Simulation summary

MgO, gallium on the magnesium site, charge 0, spin 1/2, about Oh symmetry, nucleus: Mg with 6 O at 2.06 to 2.11 Å, 4.24 Å from the atom with the most spin, mean of 6 alike | hybrid DFT (HSE06) (remark: this charge is never the stable one; the isotropic part lacks core polarization) | principal value of A(²⁵Mg) with the lowest magnitude: -6.72 MHz | ²⁵Mg A-tensor eigenvalue ranked second by absolute value: -6.72 MHz | principal value of A(²⁵Mg) with the greatest magnitude: -7.68 MHz